formula, case, theory, remark, "E_seg at the most favorable segregation site, relative to a substitutional site in bulk Cu (negative if bound) [eV]"
Mn at the Σ11 (113)[1-10] symmetric tilt grain boundary in fcc Cu, one solute atom per 0.85 nm², RPBE, the same calculation in r2SCAN missed its lab check, -0.07